Simulation summary

r²SCAN+rVV10 gives orthorhombic La<sub>3</sub>Sb<sub>2</sub>Se (Immm, orthorhombic) a C<sub>44</sub> of 21.3 GPa, a C<sub>55</sub> of 67.3 GPa and a C<sub>66</sub> of 22.4 GPa.